According to r2SCAN's bands with HSE06's correction to the gap (without spin-orbit coupling), ScAl₃C₃ (P6₃/mmc) (temperature: 300, doping: 20) has a computed E_g of the input bands (negative values indicate overlap) of 0.74 eV.